Simulation summary

- BeS in F-43m, No. 216, same cell size and shape as BeSe: HSE06@PBE calculated direct band gap 5.652 eV
- halite (ClNa): revTPSS calculated direct band gap 5.381 eV [measured: band gap 8.5 eV (ClNa structure, approximate value)]